DFT results

BaB2O3F2 [P31m] was studied in HSE06, where its calculated minimum direct band gap equals 9.01 eV.

BiCuO2 [P21/m] was studied in PBE, where its formation enthalpy equals -0.88 eV atom⁻¹.

Within r²SCAN, NaMgPtSi [P63mc] is found to have a net magnetization of 0.00 Bohr magnetons per atom.

Within r²SCAN+rVV10, HgZrTeO6 [P4_2nm] is found to have a net magnetization of 0.00 Bohr magnetons per atom.